1. substitutional Cu on Ni sites at the (101) twin boundary of MnP-type NiSi, one segregated atom for every 1.01 nm² of boundary: PBEsol (remark: not checked against measurements) solute binding energy at the most stable site relative to a substitutional site in bulk NiSi, negative if bound -0.45 eV